Crystal  Space group  Method  Mean atomic volume [Å^3/atom]
Ag2NiSn  Pmmn  PET-OMat-S (machine-learned potential)  17.0